Relaxed structures from a DFT study of Ag on In's site in In3AlAs4 (P-43m)

They can include metastable forms and reference structures, such as a clean host or a free molecule. Learned potentials proposed many of the starting structures, and made any amorphous part.

A periodic cell (AgAl6As24In17), relaxed in HSE06:
48
Lattice="-5.9727 -5.9727 5.9727 -5.9727 5.9727 5.9727 -5.9727 0 -11.9455" pbc="T T T"
In -8.852 0.026 -8.958
As -7.246 1.417 -7.386
In -9.072 -3.006 -5.953
In -8.866 2.966 -5.991
Al -5.997 -0.062 -5.898
As -13.204 -1.397 -4.575
As -10.489 1.458 -4.562
As -10.693 -4.544 -4.547
As -7.484 -1.468 -4.509
As -4.577 1.421 -4.51
Ag -11.98 -2.979 -2.988
In -14.851 -0.036 -3.021
In -9.061 -0.043 -2.957
In -2.993 0 -2.988
In -11.953 2.981 -2.985
In -6.001 2.991 -2.95
In -6.021 -2.993 -2.946
As -16.421 -1.465 -1.463
As -10.718 -1.408 -1.409
As -4.56 -1.426 -1.43
As -7.438 1.394 -1.422
As -13.421 1.461 -1.408
As -10.539 4.521 -1.392
In -9.074 -2.968 -0.028
Al -5.969 0.002 0.009
In -8.96 2.97 0.01
Al -12.011 0.064 0.064
As -7.436 -1.435 1.401
As -4.488 1.428 1.417
As -7.402 4.541 1.426
As -13.41 -1.395 1.486
As -10.534 1.454 1.465
In -5.96 -2.981 2.948
In -5.934 2.985 2.942
In -15.057 0.031 2.98
In -8.967 -0.002 2.985
As -7.379 -4.554 4.51
As -4.53 -1.395 4.49
As -7.4 1.458 4.5
As -10.505 -1.431 4.568
As -13.447 1.432 4.552
Al -5.93 0.07 5.905
Al -5.956 5.913 5.904
In -8.866 -2.972 5.989
Al -11.971 0.003 5.964
In -8.977 2.971 5.957
As -10.502 1.399 7.39
As -7.393 4.518 7.364

A periodic cell (AgAl6As24In17, charge -1, net moment 1 μB), relaxed in HSE06 with forces of up to 0.10 eV/Å left:
48
Lattice="-5.9727 -5.9727 5.9727 -5.9727 5.9727 5.9727 -5.9727 0 -11.9455" pbc="T T T"
In -8.865 0.015 -8.931
As -7.267 1.429 -7.413
In -9.032 -3.034 -5.951
In -8.869 2.939 -6.004
Al -6.005 -0.043 -5.935
As -13.237 -1.422 -4.553
As -10.487 1.444 -4.56
As -10.634 -4.541 -4.535
As -7.456 -1.465 -4.519
As -4.551 1.414 -4.533
Ag -11.946 -2.981 -2.993
In -6.004 -2.99 -2.96
In -14.85 -0.035 -3.031
In -9.024 -0.038 -2.954
In -2.978 -0.002 -2.99
In -11.935 2.976 -2.989
In -5.972 2.989 -2.979
As -16.416 -1.463 -1.461
As -10.642 -1.427 -1.433
As -4.544 -1.43 -1.429
As -13.385 1.444 -1.42
As -7.403 1.408 -1.433
As -10.519 4.531 -1.41
In -9.033 -2.959 -0.037
Al -17.865 -0.043 -0.041
Al -11.949 0.031 0.028
Al -5.955 0.006 0.011
In -8.949 2.974 -0.004
As -13.377 -1.416 1.449
As -7.41 -1.439 1.411
As -4.48 1.421 1.423
As -7.389 4.539 1.42
As -10.515 1.453 1.459
In -15.007 0.016 2.947
In -5.923 2.986 2.949
In -5.956 -2.984 2.972
In -8.95 -0.001 2.984
As -7.375 -4.56 4.528
As -4.524 -1.414 4.517
As -13.422 1.422 4.543
As -7.385 1.456 4.505
As -10.495 -1.435 4.557
Al -5.954 0.035 5.937
In -8.87 -2.961 5.999
Al -11.951 0.007 5.958
In -8.955 2.976 5.965
As -10.5 1.412 7.396
As -7.38 4.527 7.376

A periodic cell (AgAl6As24In17, charge -2), relaxed in HSE06:
48
Lattice="-5.9727 -5.9727 5.9727 -5.9727 5.9727 5.9727 -5.9727 0 -11.9455" pbc="T T T"
As -7.395 -1.423 -10.517
In -8.912 0.009 -8.891
As -10.514 -1.434 -7.386
As -7.323 1.446 -7.436
Al -6.039 -0.014 -5.967
In -8.908 2.914 -6.01
In -9.007 -3.058 -5.938
As -4.544 1.417 -4.555
As -10.59 -4.527 -4.51
As -7.447 -1.455 -4.517
As -13.308 -1.449 -4.528
As -10.512 1.431 -4.542
Ag -11.939 -2.969 -2.987
In -6.005 -2.98 -2.959
In -14.876 -0.029 -3.039
In -2.985 0.01 -2.987
In -11.943 2.979 -2.986
In -9.008 -0.029 -2.935
As -16.44 -1.452 -1.455
As -10.578 -1.445 -1.443
As -4.542 -1.425 -1.42
As -13.374 1.43 -1.43
As -7.391 1.438 -1.438
As -10.52 4.552 -1.427
In -9.006 -2.934 -0.029
Al -17.85 -0.014 -0.004
Al -11.907 0.001 -0.005
Al -5.962 0.022 0.018
In -8.964 2.986 -0.012
As -13.373 -1.436 1.414
As -7.398 -1.431 1.436
As -4.49 1.425 1.431
As -7.4 4.546 1.422
As -10.52 1.461 1.46
In -14.974 0.009 2.918
In -11.941 -2.98 2.965
In -5.972 -2.98 3.008
In -8.956 0.01 2.987
In -5.934 2.994 2.959
As -10.517 -1.429 4.539
As -13.423 1.425 4.542
As -7.393 1.462 4.513
As -7.397 -4.557 4.554
In -8.907 -2.935 5.999
Al -11.954 0.022 5.958
Al -6.009 0.001 5.981
In -8.951 2.986 5.983
As -10.522 1.438 7.411

A periodic cell (AgAl6As24In17, charge +2, net moment 2 μB), relaxed in HSE06:
48
Lattice="-5.9727 -5.9727 5.9727 -5.9727 5.9727 5.9727 -5.9727 0 -11.9455" pbc="T T T"
In -8.882 0.028 -9.006
As -7.317 1.436 -7.378
In -8.995 -2.973 -5.989
Al -11.867 0.046 -6.019
In -8.916 3.002 -5.96
Al -5.934 -0.029 -5.919
As -10.605 -4.529 -4.561
As -13.247 -1.43 -4.561
As -7.436 -1.442 -4.54
As -10.486 1.446 -4.538
As -4.559 1.445 -4.501
Ag -11.941 -2.993 -2.981
In -5.983 -2.99 -2.972
In -14.89 -0.03 -2.989
In -8.993 -0.029 -2.985
In -2.985 -0.008 -2.988
In -11.942 2.991 -2.987
In -5.993 2.99 -2.943
As -16.454 -1.439 -1.43
As -10.641 -1.427 -1.406
As -4.544 -1.429 -1.436
As -13.399 1.449 -1.435
As -7.43 1.402 -1.42
As -10.522 4.524 -1.403
In -9 -3.014 -0.002
Al -5.965 -0.005 -0.006
Al -12.02 0.051 0.049
In -8.946 2.974 0.015
As -7.42 -1.425 1.406
As -10.514 1.432 1.439
As -4.527 1.433 1.422
As -7.397 4.538 1.44
As -13.405 -1.397 1.483
In -5.943 -2.987 2.938
In -15.005 0.031 3.033
In -8.956 -0.005 2.986
In -5.954 2.983 2.972
As -7.381 -4.527 4.501
As -4.512 -1.401 4.493
As -7.393 1.429 4.534
As -10.498 -1.422 4.565
As -13.385 1.434 4.551
Al -6.01 5.944 5.922
In -8.915 -3.012 5.969
Al -11.954 -0.007 5.983
In -8.968 2.971 5.951
As -10.483 1.399 7.389
As -7.394 4.521 7.376

A periodic cell (AgAl6As24In17, charge +4), relaxed in HSE06:
48
Lattice="-5.9727 -5.9727 5.9727 -5.9727 5.9727 5.9727 -5.9727 0 -11.9455" pbc="T T T"
As -7.329 1.472 -7.352
As -10.512 4.537 -7.39
In -8.977 -2.969 -6.032
Al -11.866 0.036 -6.038
Al -5.916 -0.029 -5.917
In -8.968 3.004 -5.935
As -10.619 -4.48 -4.582
As -13.257 -1.492 -4.621
As -7.426 -1.456 -4.563
As -10.507 1.411 -4.517
As -4.566 1.458 -4.496
Ag -11.99 -2.995 -2.993
In -8.994 -0.083 -2.996
In -2.991 -0.033 -2.992
In -11.951 2.974 -2.988
In -6.033 2.971 -2.948
As -13.403 1.411 -1.464
As -10.658 -1.506 -1.383
As -4.548 -1.44 -1.444
As -7.452 1.36 -1.425
As -10.535 4.529 -1.417
Al -0.078 -0.014 -0.053
In -8.96 -3.036 0.029
Al -12.05 0.013 0.043
Al -5.964 -0.016 -0.021
In -8.951 2.956 -0.002
As -7.408 -1.415 1.407
As -10.529 1.412 1.403
As -4.558 1.435 1.41
As -7.416 4.537 1.424
As -13.446 -1.395 1.494
In -5.924 -2.997 2.918
In -2.91 0.067 2.905
In -8.963 -0.016 2.975
In -15.029 0.068 3.049
In -11.946 2.966 2.984
In -5.983 2.982 2.967
As -7.392 -4.508 4.482
As -10.537 -1.414 4.535
As -4.501 -1.392 4.474
As -13.378 1.433 4.544
As -7.405 1.422 4.539
In -8.98 -3.028 5.917
In -8.974 2.966 5.949
Al -11.975 -0.017 5.969
As -10.485 1.366 7.366
As -7.401 4.522 7.383
In -8.942 -0.073 8.941

A periodic cell (AgAl6As24In17, charge +3, net moment 1 μB), relaxed in HSE06 with forces of up to 0.12 eV/Å left:
48
Lattice="-5.9727 -5.9727 5.9727 -5.9727 5.9727 5.9727 -5.9727 0 -11.9455" pbc="T T T"
As -7.328 1.408 -7.42
In -9.023 -2.96 -5.961
Al -11.87 0.059 -6.005
In -8.894 3.016 -5.986
Al -5.909 -0.03 -5.941
As -10.625 -4.556 -4.509
As -13.26 -1.414 -4.522
As -7.437 -1.423 -4.549
As -10.478 1.463 -4.543
As -4.555 1.462 -4.518
Ag -11.932 -2.981 -2.967
In -5.983 -2.975 -2.982
In -14.918 0.006 -2.981
In -8.963 0.008 -2.992
In -2.985 0.006 -2.99
In -11.946 2.993 -2.982
In -5.979 2.99 -2.942
As -16.459 -1.431 -1.425
As -10.658 -1.391 -1.429
As -4.545 -1.411 -1.446
As -7.42 1.417 -1.41
As -13.422 1.473 -1.421
As -10.507 4.514 -1.407
In -8.999 -3.002 -0.028
Al -5.967 0.001 -0.012
Al -12.027 0.082 0.047
In -8.932 2.981 0.035
As -7.432 -1.407 1.395
As -10.512 1.443 1.443
As -4.547 1.432 1.429
As -13.381 -1.402 1.472
As -7.392 4.557 1.451
In -5.97 -2.984 2.923
In -2.94 0 2.917
In -14.973 0.01 3.041
In -8.967 -0.009 2.989
In -5.961 2.99 2.983
As -7.382 -4.514 4.518
As -4.541 -1.407 4.508
As -13.376 1.442 4.544
As -7.401 1.427 4.538
As -10.496 -1.421 4.582
In -8.981 2.974 5.934
Al -6.019 5.939 5.933
In -8.914 -3.013 5.996
Al -11.956 0.003 5.985
As -10.496 1.414 7.383
As -7.406 4.508 7.372

A periodic cell (AgAl6As24In17, net moment 2 μB), relaxed in HSE06:
48
Lattice="-5.9727 -5.9727 5.9727 -5.9727 5.9727 5.9727 -5.9727 0 -11.9455" pbc="T T T"
In -8.88 0.054 -8.977
As -10.46 -1.405 -7.437
As -7.349 1.493 -7.373
As -10.493 4.515 -7.419
In -8.969 -3.013 -5.993
Al -11.899 -0.003 -5.992
Al -5.965 0.01 -5.945
In -8.949 2.984 -5.946
As -10.603 -4.492 -4.592
As -13.304 -1.482 -4.571
As -7.435 -1.434 -4.545
As -10.509 1.423 -4.522
As -4.543 1.439 -4.515
Ag -11.884 -2.998 -2.98
In -5.991 -2.974 -2.969
In -14.872 -0.057 -2.992
In -9.022 -0.067 -2.958
In -2.984 -0.009 -2.991
In -11.943 2.996 -2.985
In -6.002 2.985 -2.973
As -10.623 -1.46 -1.374
As -4.538 -1.433 -1.422
As -13.364 1.426 -1.44
As -7.434 1.4 -1.434
As -10.522 4.558 -1.424
In -8.983 -2.971 0.011
Al -11.966 0.022 0.047
Al -5.972 -0.001 0.001
In -8.964 2.984 -0.008
As -7.398 -1.427 1.436
As -4.523 1.429 1.415
As -7.401 4.531 1.426
As -13.408 -1.403 1.471
As -10.518 1.452 1.454
In -5.938 -2.979 2.971
In -8.961 0.001 2.99
In -15.011 0.067 2.966
In -5.959 2.972 2.969
As -7.386 -4.543 4.506
As -10.518 -1.432 4.546
As -13.405 1.44 4.547
As -7.394 1.424 4.547
In -8.934 -2.999 5.949
Al -11.954 0.006 5.971
In -8.955 2.979 5.98
As -10.482 1.399 7.411
As -7.382 4.548 7.383
Al -11.927 -0.007 11.898

A periodic cell (AgAl6As24In17), relaxed in HSE06 with forces of up to 0.11 eV/Å left:
48
Lattice="-5.9727 -5.9727 5.9727 -5.9727 5.9727 5.9727 -5.9727 0 -11.9455" pbc="T T T"
In -8.856 0.038 -8.954
As -7.262 1.431 -7.375
In -9.029 -3.005 -5.964
In -8.882 2.97 -5.982
Al -5.981 -0.046 -5.91
As -10.658 -4.547 -4.575
As -13.228 -1.41 -4.59
As -10.487 1.448 -4.553
As -7.458 -1.466 -4.512
As -4.56 1.424 -4.513
Ag -11.894 -2.982 -2.985
In -9.041 -0.051 -2.963
In -14.847 -0.049 -3.008
In -2.986 -0.004 -2.987
In -11.942 2.986 -2.987
In -5.994 2.988 -2.962
In -5.999 -2.988 -2.945
As -16.43 -1.47 -1.463
As -10.674 -1.408 -1.381
As -4.543 -1.429 -1.421
As -7.427 1.394 -1.43
As -13.396 1.452 -1.419
As -10.527 4.531 -1.404
In -9.034 -2.969 -0.01
Al -5.96 0.006 0.013
In -8.954 2.974 -0.004
Al -11.99 0.06 0.067
As -7.412 -1.435 1.418
As -4.488 1.436 1.424
As -7.404 4.542 1.422
As -13.401 -1.399 1.48
As -10.518 1.461 1.466
In -5.948 2.985 2.944
In -5.942 -2.981 2.965
In -15.034 0.039 2.978
In -8.956 0 2.986
As -7.378 -4.55 4.51
As -4.512 -1.397 4.503
As -13.429 1.435 4.55
As -7.396 1.458 4.511
As -10.504 -1.429 4.555
Al -5.928 0.057 5.916
Al -5.96 5.92 5.906
In -8.883 -2.976 5.976
Al -11.959 0.006 5.965
In -8.964 2.973 5.974
As -10.49 1.395 7.403
As -7.388 4.528 7.377

A periodic cell (AgAl6As24In17, charge +1, net moment 3 μB), relaxed in DD-RSH-CAM:
48
Lattice="-5.9727 -5.9727 5.9727 -5.9727 5.9727 5.9727 -5.9727 0 -11.9455" pbc="T T T"
As -7.387 1.431 -7.398
In -8.983 -2.976 -5.982
Al -11.913 0.013 -5.988
Al -5.955 -0.001 -5.956
In -8.955 2.997 -5.969
As -13.331 -1.445 -4.555
As -7.422 -1.426 -4.553
As -10.56 -4.532 -4.544
As -10.513 1.433 -4.54
As -4.561 1.441 -4.522
Ag -11.957 -2.99 -2.98
In -5.986 -2.986 -2.988
In -14.921 -0.022 -2.986
In -8.984 -0.02 -2.991
In -2.996 -0.006 -2.989
In -11.953 2.992 -2.988
In -5.995 2.991 -2.965
As -16.49 -1.421 -1.418
As -10.576 -1.438 -1.417
As -4.553 -1.43 -1.433
As -13.395 1.436 -1.434
As -7.428 1.413 -1.428
As -10.53 4.534 -1.413
In -8.982 -3.009 -0.003
Al -11.997 0.017 0.015
Al -5.983 -0.002 -0.01
Al -0.043 0.002 -0.016
In -8.963 2.977 0.007
As -7.419 -1.426 1.412
As -10.525 1.421 1.428
As -4.559 1.428 1.421
As -7.409 4.54 1.434
As -13.405 -1.408 1.454
In -2.963 0.015 2.947
In -5.967 -2.986 2.958
In -14.976 0.019 3.023
In -8.967 -0.008 2.984
In -5.975 2.987 2.987
As -7.405 -4.53 4.518
As -4.536 -1.411 4.518
As -13.377 1.428 4.549
As -7.406 1.419 4.543
As -10.52 -1.424 4.557
In -8.956 -3.006 5.969
Al -11.957 -0.004 5.982
In -8.973 2.974 5.958
As -10.507 1.409 7.396
As -7.409 4.531 7.384

A periodic cell (AgAl6As24In17), relaxed in DD-RSH-CAM:
48
Lattice="-5.9727 -5.9727 5.9727 -5.9727 5.9727 5.9727 -5.9727 0 -11.9455" pbc="T T T"
In -8.856 0.024 -8.955
As -7.247 1.407 -7.378
In -9.071 -3.01 -5.951
In -8.866 2.964 -5.994
Al -5.994 -0.067 -5.896
As -10.693 -4.556 -4.555
As -13.207 -1.384 -4.587
As -10.49 1.458 -4.562
As -7.485 -1.467 -4.509
As -4.578 1.42 -4.513
Ag -11.98 -2.977 -2.989
In -14.853 -0.035 -3.02
In -9.059 -0.042 -2.957
In -2.992 0.002 -2.987
In -11.954 2.981 -2.985
In -5.997 2.991 -2.951
In -6.025 -2.993 -2.944
As -16.423 -1.467 -1.464
As -10.714 -1.397 -1.397
As -4.562 -1.425 -1.43
As -7.433 1.393 -1.424
As -13.42 1.459 -1.409
As -10.537 4.524 -1.394
In -9.071 -2.969 -0.028
Al -5.969 0.003 0.009
In -8.959 2.97 0.008
Al -12.012 0.07 0.069
As -7.433 -1.435 1.399
As -4.487 1.425 1.416
As -7.404 4.542 1.426
As -13.405 -1.399 1.481
As -10.535 1.458 1.468
In -5.962 -2.981 2.949
In -5.934 2.984 2.939
In -15.052 0.028 2.977
In -8.967 -0.004 2.984
As -7.378 -4.553 4.513
As -4.532 -1.4 4.496
As -7.401 1.461 4.499
As -10.506 -1.429 4.569
As -13.447 1.427 4.555
Al -5.928 0.077 5.9
Al -5.958 5.909 5.902
In -8.867 -2.971 5.99
Al -11.971 0.003 5.965
In -8.978 2.973 5.958
As -10.505 1.397 7.39
As -7.394 4.522 7.366

A periodic cell (AgAl6As24In17, charge -1, net moment 1 μB), relaxed in DD-RSH-CAM:
48
Lattice="-5.9727 -5.9727 5.9727 -5.9727 5.9727 5.9727 -5.9727 0 -11.9455" pbc="T T T"
In -8.868 0.014 -8.927
As -7.27 1.419 -7.403
In -9.03 -3.037 -5.951
In -8.872 2.937 -6.004
Al -6.008 -0.048 -5.931
As -13.241 -1.409 -4.566
As -10.491 1.444 -4.559
As -10.631 -4.549 -4.544
As -7.456 -1.469 -4.516
As -4.553 1.411 -4.538
Ag -11.945 -2.979 -2.991
In -6.006 -2.991 -2.953
In -14.852 -0.034 -3.03
In -9.023 -0.037 -2.955
In -2.978 0.001 -2.99
In -11.937 2.978 -2.99
In -5.969 2.987 -2.979
As -16.418 -1.467 -1.466
As -10.637 -1.414 -1.418
As -4.542 -1.429 -1.427
As -13.383 1.443 -1.422
As -7.402 1.408 -1.433
As -10.519 4.536 -1.411
In -9.032 -2.96 -0.034
Al -17.861 -0.047 -0.045
Al -11.952 0.037 0.035
Al -5.954 0.007 0.009
In -8.95 2.974 -0.005
As -13.375 -1.42 1.447
As -7.407 -1.437 1.408
As -4.475 1.417 1.417
As -7.389 4.541 1.42
As -10.516 1.456 1.462
In -15.005 0.015 2.943
In -5.92 2.983 2.943
In -5.957 -2.984 2.973
In -8.951 -0.003 2.983
As -7.372 -4.562 4.531
As -4.527 -1.418 4.521
As -13.424 1.417 4.546
As -7.384 1.459 4.5
As -10.498 -1.434 4.558
Al -5.953 0.041 5.931
In -8.869 -2.96 5.995
Al -11.951 0.008 5.96
In -8.953 2.975 5.967
As -10.502 1.411 7.397
As -7.38 4.534 7.375

A periodic cell (AgAl6As24In17, charge -2), relaxed in DD-RSH-CAM:
48
Lattice="-5.9727 -5.9727 5.9727 -5.9727 5.9727 5.9727 -5.9727 0 -11.9455" pbc="T T T"
As -7.392 -1.419 -10.521
In -8.912 0.008 -8.89
As -10.517 -1.431 -7.382
As -7.319 1.442 -7.432
Al -6.04 -0.016 -5.965
In -8.908 2.913 -6.009
In -9.007 -3.059 -5.939
As -4.546 1.413 -4.559
As -10.594 -4.531 -4.513
As -7.446 -1.454 -4.518
As -13.305 -1.444 -4.534
As -10.515 1.429 -4.545
Ag -11.939 -2.968 -2.986
In -6.006 -2.98 -2.956
In -14.876 -0.028 -3.04
In -2.985 0.009 -2.987
In -11.943 2.98 -2.986
In -9.008 -0.028 -2.935
As -16.441 -1.451 -1.454
As -10.58 -1.44 -1.438
As -4.545 -1.423 -1.417
As -13.371 1.428 -1.427
As -7.387 1.436 -1.436
As -10.523 4.556 -1.423
In -9.006 -2.933 -0.028
Al -17.849 -0.017 -0.006
Al -11.906 0.004 -0.003
Al -5.962 0.021 0.018
In -8.964 2.986 -0.012
As -13.371 -1.433 1.41
As -7.394 -1.429 1.434
As -4.491 1.421 1.428
As -7.398 4.549 1.418
As -10.522 1.461 1.46
In -14.975 0.008 2.917
In -11.94 -2.98 2.964
In -5.973 -2.981 3.01
In -8.956 0.009 2.987
In -5.933 2.994 2.956
As -10.521 -1.427 4.542
As -13.423 1.421 4.545
As -7.39 1.462 4.513
As -7.395 -4.561 4.558
In -8.908 -2.934 5.998
Al -11.955 0.022 5.958
Al -6.01 0.004 5.979
In -8.951 2.986 5.983
As -10.526 1.435 7.409

A periodic cell (AgAl6As24In17, charge +2, net moment 2 μB), relaxed in DD-RSH-CAM with forces of up to 0.11 eV/Å left:
48
Lattice="-5.9727 -5.9727 5.9727 -5.9727 5.9727 5.9727 -5.9727 0 -11.9455" pbc="T T T"
In -8.881 0.031 -9.004
As -7.315 1.432 -7.372
In -8.997 -2.976 -5.988
Al -11.867 0.046 -6.019
In -8.914 2.999 -5.96
Al -5.935 -0.03 -5.919
As -10.607 -4.533 -4.566
As -13.246 -1.425 -4.569
As -7.435 -1.44 -4.543
As -10.488 1.443 -4.54
As -4.561 1.443 -4.505
Ag -11.94 -2.991 -2.981
In -5.984 -2.99 -2.972
In -14.889 -0.033 -2.992
In -8.995 -0.032 -2.983
In -2.985 -0.006 -2.988
In -11.942 2.99 -2.987
In -5.993 2.99 -2.943
As -16.455 -1.437 -1.427
As -10.642 -1.421 -1.399
As -4.546 -1.425 -1.433
As -13.397 1.446 -1.433
As -7.427 1.398 -1.418
As -10.524 4.528 -1.401
In -9.001 -3.013 -0.004
Al -5.965 -0.004 -0.006
Al -12.02 0.052 0.05
In -8.946 2.973 0.014
As -7.416 -1.423 1.403
As -10.516 1.431 1.437
As -4.53 1.429 1.418
As -7.394 4.542 1.438
As -13.403 -1.393 1.481
In -5.942 -2.987 2.938
In -15.007 0.034 3.031
In -8.956 -0.006 2.986
In -5.953 2.983 2.972
As -7.379 -4.529 4.505
As -4.514 -1.398 4.495
As -7.39 1.427 4.536
As -10.501 -1.42 4.568
As -13.382 1.431 4.554
Al -6.008 5.944 5.922
In -8.915 -3.01 5.971
Al -11.954 -0.007 5.982
In -8.968 2.97 5.952
As -10.486 1.395 7.387
As -7.392 4.524 7.373

A periodic cell (AgAl6As24In17, charge +4), relaxed in DD-RSH-CAM with forces of up to 0.13 eV/Å left:
48
Lattice="-5.9727 -5.9727 5.9727 -5.9727 5.9727 5.9727 -5.9727 0 -11.9455" pbc="T T T"
As -10.515 4.541 -7.386
As -7.327 1.464 -7.345
In -8.979 -2.972 -6.031
Al -11.866 0.038 -6.039
Al -5.915 -0.03 -5.916
In -8.966 3.001 -5.937
As -10.621 -4.486 -4.588
As -13.254 -1.485 -4.628
As -7.422 -1.454 -4.567
As -10.508 1.407 -4.519
As -4.569 1.457 -4.499
Ag -11.992 -2.995 -2.993
In -8.997 -0.089 -2.993
In -2.99 -0.03 -2.991
In -11.95 2.974 -2.988
In -6.034 2.971 -2.947
As -13.402 1.408 -1.463
As -10.661 -1.499 -1.376
As -4.55 -1.436 -1.442
As -7.449 1.355 -1.424
As -10.536 4.531 -1.415
Al -0.079 -0.015 -0.053
In -8.961 -3.033 0.026
Al -12.051 0.014 0.044
Al -5.963 -0.016 -0.02
In -8.949 2.955 -0.004
As -7.405 -1.411 1.404
As -10.531 1.41 1.399
As -4.56 1.432 1.408
As -7.414 4.54 1.422
As -13.444 -1.391 1.493
In -5.923 -2.997 2.917
In -2.908 0.07 2.907
In -8.964 -0.016 2.975
In -15.032 0.071 3.046
In -11.945 2.965 2.985
In -5.982 2.981 2.967
As -7.388 -4.508 4.486
As -10.54 -1.411 4.538
As -4.503 -1.388 4.475
As -13.375 1.43 4.546
As -7.403 1.421 4.541
In -8.979 -3.025 5.92
Al -11.976 -0.017 5.968
In -8.976 2.965 5.951
As -10.489 1.362 7.364
As -7.399 4.524 7.381
In -8.939 -0.078 8.937

A periodic cell (AgAl6As24In17, charge +3, net moment 1 μB), relaxed in DD-RSH-CAM:
48
Lattice="-5.9727 -5.9727 5.9727 -5.9727 5.9727 5.9727 -5.9727 0 -11.9455" pbc="T T T"
As -7.356 1.399 -7.383
In -9.014 -2.961 -5.973
Al -11.867 0.057 -6.006
In -8.908 3.021 -5.971
Al -5.904 -0.026 -5.939
As -7.43 -1.423 -4.556
As -10.604 -4.559 -4.533
As -13.277 -1.407 -4.546
As -10.491 1.458 -4.537
As -4.554 1.457 -4.52
Ag -11.934 -2.986 -2.962
In -5.978 -2.975 -2.978
In -14.914 0 -2.983
In -8.966 -0.002 -2.998
In -2.981 0.007 -2.989
In -11.948 3 -2.979
In -5.981 2.986 -2.945
As -16.462 -1.431 -1.424
As -10.645 -1.383 -1.406
As -4.543 -1.409 -1.44
As -7.419 1.41 -1.412
As -13.415 1.468 -1.425
As -10.509 4.523 -1.404
In -8.994 -3.002 -0.021
Al -5.969 -0.002 -0.016
Al -12.031 0.079 0.046
In -8.938 2.978 0.028
As -7.426 -1.399 1.396
As -10.517 1.437 1.438
As -4.555 1.428 1.422
As -7.393 4.557 1.445
As -13.381 -1.396 1.475
In -5.97 -2.981 2.92
In -2.934 0.008 2.908
In -14.972 0.02 3.045
In -8.971 -0.011 2.992
In -5.965 2.99 2.98
As -7.376 -4.517 4.52
As -4.54 -1.4 4.508
As -7.399 1.42 4.542
As -10.506 -1.421 4.584
As -13.37 1.442 4.551
In -8.975 2.973 5.941
Al -6.01 5.947 5.928
In -8.916 -3.018 5.991
Al -11.958 0.003 5.988
As -10.499 1.411 7.383
As -7.397 4.518 7.363

A periodic cell (AgAl6As24In17, net moment 2 μB), relaxed in DD-RSH-CAM:
48
Lattice="-5.9727 -5.9727 5.9727 -5.9727 5.9727 5.9727 -5.9727 0 -11.9455" pbc="T T T"
In -8.878 0.055 -8.976
As -10.461 -1.401 -7.435
As -7.347 1.488 -7.366
As -10.495 4.517 -7.416
In -8.969 -3.015 -5.994
Al -11.898 -0.001 -5.994
Al -5.965 0.008 -5.944
In -8.949 2.983 -5.945
As -10.606 -4.494 -4.597
As -13.301 -1.475 -4.579
As -7.433 -1.433 -4.548
As -10.512 1.42 -4.524
As -4.545 1.436 -4.518
Ag -11.889 -2.996 -2.979
In -5.992 -2.974 -2.968
In -14.87 -0.059 -2.993
In -9.023 -0.069 -2.958
In -2.984 -0.01 -2.991
In -11.943 2.997 -2.985
In -6.002 2.985 -2.974
As -10.625 -1.454 -1.368
As -4.541 -1.43 -1.419
As -13.36 1.423 -1.439
As -7.431 1.396 -1.433
As -10.524 4.561 -1.422
In -8.983 -2.97 0.011
Al -11.966 0.024 0.049
Al -5.972 -0.001 0.001
In -8.964 2.984 -0.009
As -7.395 -1.425 1.434
As -4.526 1.425 1.412
As -7.399 4.533 1.423
As -13.406 -1.4 1.47
As -10.52 1.451 1.453
In -5.937 -2.979 2.972
In -8.961 0.001 2.991
In -15.013 0.068 2.965
In -5.958 2.971 2.968
As -7.383 -4.546 4.509
As -10.522 -1.43 4.549
As -13.403 1.436 4.55
As -7.392 1.422 4.549
In -8.934 -2.999 5.949
Al -11.955 0.006 5.971
In -8.955 2.979 5.981
As -10.485 1.395 7.409
As -7.379 4.552 7.379
Al -11.925 -0.008 11.897

A periodic cell (AgAl6As24In17), relaxed in DD-RSH-CAM with forces of up to 0.10 eV/Å left:
48
Lattice="-5.9727 -5.9727 5.9727 -5.9727 5.9727 5.9727 -5.9727 0 -11.9455" pbc="T T T"
In -8.854 0.04 -8.953
As -7.264 1.429 -7.368
In -9.027 -3.006 -5.966
In -8.885 2.97 -5.979
Al -5.981 -0.045 -5.909
As -10.657 -4.547 -4.581
As -13.232 -1.405 -4.601
As -10.49 1.445 -4.553
As -7.455 -1.464 -4.515
As -4.562 1.421 -4.515
Ag -11.899 -2.978 -2.985
In -14.847 -0.052 -3.008
In -9.042 -0.054 -2.962
In -2.986 -0.005 -2.988
In -11.943 2.986 -2.987
In -5.996 2.988 -2.963
In -5.999 -2.988 -2.943
As -16.434 -1.468 -1.459
As -10.67 -1.404 -1.371
As -4.545 -1.426 -1.417
As -13.392 1.448 -1.418
As -7.424 1.39 -1.428
As -10.53 4.536 -1.402
In -9.032 -2.97 -0.007
Al -5.96 0.006 0.013
In -8.954 2.974 -0.007
Al -11.989 0.061 0.068
As -7.407 -1.432 1.417
As -4.49 1.432 1.42
As -7.401 4.543 1.418
As -13.4 -1.396 1.478
As -10.52 1.46 1.464
In -5.947 2.985 2.943
In -5.941 -2.981 2.966
In -15.035 0.042 2.976
In -8.956 0 2.986
As -7.376 -4.553 4.512
As -4.513 -1.395 4.505
As -7.393 1.457 4.513
As -10.509 -1.427 4.556
As -13.426 1.432 4.553
Al -5.926 0.058 5.915
Al -5.959 5.921 5.906
In -8.886 -2.977 5.973
Al -11.959 0.005 5.965
In -8.964 2.973 5.976
As -10.493 1.391 7.401
As -7.386 4.532 7.375
